DFT (r2SCAN) predicts that BaCa2As2 (P-3m1) (lattice parameters set to BaCa2P2 values) has a mean nearest-neighbour (NN) spacing of 2.988 Å and a mean distance d_avg of the 4 nearest atoms from the As site of 2.917 Å.
DFT (r2SCAN) predicts that IrCd2 (Fm-3m) has a mean nearest-neighbour (NN) spacing of 2.737 Å, a length of lattice vector a of 6.321 Å and a mean distance d_avg of the 4 nearest atoms from the Cd site of 2.737 Å.
DFT (r2SCAN) gives V2Al3 (P4/m) (lattice parameters set to Ti2Al3 values) a mean nearest-neighbour (NN) spacing of 2.699 Å and a mean distance d_avg of the 12 nearest atoms from the V site of 2.824 Å.
r2SCAN+D3(BJ) gives ZrS2 (P63mc) (on the lattice of SnS2) a mean nearest-neighbour (NN) spacing of 2.561 Å and a mean distance d_avg of the 6 nearest atoms from the Zr site of 2.561 Å.
hybrid DFT (HSE06) gives MgCdZn2Se2S2 (C2) (biaxially strained by -2.25% in the (001) plane, cell otherwise fixed) a mean nearest-neighbour (NN) spacing of 2.392 Å, a d_min(Se–first shell) of 2.445 Å and a longest center-to-vertex distance in the Se coordination polyhedron of 2.593 Å.
DFT (r2SCAN) predicts that AuPd (I4_1/amd) (lattice parameters set to PtPd values) has a mean nearest-neighbour (NN) spacing of 2.765 Å and a mean distance d_avg of the 12 nearest atoms from the Au site of 2.772 Å.
DFT (r2SCAN) predicts that NaRhS2 (P-3m1) (+2% uniaxial strain along [11-20], other dimensions held) has a mean nearest-neighbour (NN) spacing of 2.523 Å, a d_min(S–first shell) of 2.404 Å and a longest center-to-vertex distance in the S coordination polyhedron of 2.417 Å.
r2SCAN+rVV10 predicts that GeSe (Pnma) (lattice parameters set to SnSe values) has a mean nearest-neighbour (NN) spacing of 2.530 Å and a mean distance d_avg of the 3 nearest atoms from the Ge site of 2.611 Å.
DFT (r2SCAN) gives BaFeSeO6 (P312) (lattice parameters set to BaFeTeO6 values) a mean nearest-neighbour (NN) spacing of 1.964 Å and a mean distance d_avg of the 6 nearest atoms from the Se site of 1.853 Å.
DFT (r2SCAN) predicts that Ca2BiSb2 (Immm) (biaxially strained by +2.4% in the (100) plane, cell otherwise fixed) has a mean nearest-neighbour (NN) spacing of 3.266 Å, a d_min(Sb–first shell) of 3.172 Å and a longest center-to-vertex distance in the Sb coordination polyhedron of 3.515 Å.
DFT (r2SCAN) gives β-MnB (biaxially strained by +2% in the (100) plane, cell otherwise fixed) a mean nearest-neighbour (NN) spacing of 2.005 Å, a d_min(Mn–first shell) of 2.186 Å and a longest center-to-vertex distance in the Mn coordination polyhedron of 2.269 Å.
hybrid DFT (HSE06) predicts that BaPb3Se4 (Cmmm) (lattice parameters set to SrPb3Se4 values) has a mean nearest-neighbour (NN) spacing of 3.072 Å and a mean distance d_avg of the 6 nearest atoms from the Ba site of 3.162 Å.
DFT (r2SCAN) gives Li2MgZnN2 (R3m) (sheared by +1.5% between the [11-20] and [1-100] axes) a mean nearest-neighbour (NN) spacing of 2.086 Å, a d_min(Zn–first shell) of 2.097 Å and a longest center-to-vertex distance in the Zn coordination polyhedron of 2.433 Å.
DFT (r2SCAN) gives V3SnC2 (P6_3/mmc) (lattice parameters set to V3AlC2 values) a mean nearest-neighbour (NN) spacing of 2.123 Å and a mean distance d_avg of the 12 nearest atoms from the Sn site of 2.840 Å.
DFT (r2SCAN) predicts that CdHgZn2S4 (I-42m) (on the lattice of MgHgZn2S4) has a mean nearest-neighbour (NN) spacing of 2.376 Å and a mean distance d_avg of the 4 nearest atoms from the Cd site of 2.505 Å.
DFT (r2SCAN) predicts that Mg3Al3Sb3SO2 (Cm) (lattice parameters set to Cd3Al3Sb3SO2 values) has a mean nearest-neighbour (NN) spacing of 2.138 Å and a mean distance d_avg of the 4 nearest atoms from the Mg site of 2.629 Å.
hybrid DFT (HSE06) gives BeHg2Zn2Se5 (I-4m2) (+2.4% axial strain along [100] at fixed cross-section) a mean nearest-neighbour (NN) spacing of 2.473 Å, a d_min(Zn–first shell) of 2.475 Å and a longest center-to-vertex distance in the Zn coordination polyhedron of 2.499 Å.
DFT (r2SCAN) gives hcp Ti (sheared by +3% between the [11-20] and [1-100] axes) a mean nearest-neighbour (NN) spacing of 2.858 Å, a d_min(Ti–first shell) of 2.858 Å and a longest center-to-vertex distance in the Ti coordination polyhedron of 2.974 Å.
HSE06+D3 predicts that LiI (P-3m1) (+1% axial strain along [1-100] at fixed cross-section) has a mean nearest-neighbour (NN) spacing of 2.743 Å, a d_min(I–first shell) of 2.743 Å and a longest center-to-vertex distance in the I coordination polyhedron of 2.819 Å.
DFT (r2SCAN) gives Mg2ZnSe2Te (I-4m2) (lattice parameters set to Cd2ZnSe2Te values) a mean nearest-neighbour (NN) spacing of 2.611 Å and a mean distance d_avg of the 4 nearest atoms from the Mg site of 2.709 Å.
DFT (r2SCAN) predicts that InAl2P2As (Cm) (lattice parameters set to InAl2P2Sb values) has a mean nearest-neighbour (NN) spacing of 2.471 Å and a mean distance d_avg of the 4 nearest atoms from the As site of 2.569 Å.
DFT (r2SCAN) gives LiHfIrGe (F-43m) (sheared by +1.5% between the [001] and [110] axes) a mean nearest-neighbour (NN) spacing of 2.669 Å, a d_min(Ir–first shell) of 2.671 Å and a longest center-to-vertex distance in the Ir coordination polyhedron of 2.716 Å.
DFT (r2SCAN) predicts that TiFe4Pd (F-43m) (lattice parameters set to ZrFe4Pd values) (remark: doubtful) has a mean nearest-neighbour (NN) spacing of 2.587 Å and a mean distance d_avg of the 16 nearest atoms from the Ti site of 2.906 Å.
r2SCAN+D3(BJ) predicts that sudovikovite (PtSe2) (sheared by +2.25% between the [11-20] and [0001] axes) has a mean nearest-neighbour (NN) spacing of 2.510 Å, a d_min(Pt–first shell) of 2.510 Å and a longest center-to-vertex distance in the Pt coordination polyhedron of 2.516 Å.